Formula; Symmetry; System; Functional; Remark; me* [m_0]
Li4AsH; I4_1/a; -; revPBE; -; 0.33
LGSe; Ima2; -; revPBE+D3(BJ); -; 0.14
In2GaAl2P5; Cm; (001) plane strained biaxially by -2%; DFT (PBE); -; 0.36
Mg3CdS4; P-43m; -; DFT-LDA; -; 0.22
InYO3; P3m1; -; DFT (PBEsol); -; 0.30
Sc2AlGaO6; R3; (0001) plane strained biaxially by +1.2%; DFT-LDA; -; 0.60
BaCaOS; R3m; -; DFT (PBE); -; 0.52
LiNbO3-type ZnGeO3; R3c; -; r2SCAN meta-GGA; -; 0.25
CdZn3O4; Cm; under 12 GPa; PBE+D3(BJ); -; 0.10
zirconium(IV) sulfide; Pca2_1; uniaxial strain ε = -0.75% along [100]; rev-vdW-DF2; -; 0.87
Sc2InAlN4; P2/m; -2% biaxial strain in the (010) plane; DFT (PBE); doubtful; 0.51
CdZn2S3; P3m1; -; DFT (PBE); -; 0.16
Sn2S3Se; P3m1; +1% equibiaxial strain in (0001), other strain components zero; PBE+D3(BJ); -; 0.36
In2GaAl3N6; P31m; ε = +2.4% along [0001], all other strain components zero; DFT (PBE); -; 0.16
Cs2AuCuO4; Amm2; -; PBEsol+U; doubtful; 2.08
PbFCl-type zirconium oxysulfide; -; (001) plane strained biaxially by -0.75%; DFT-LDA; -; 0.39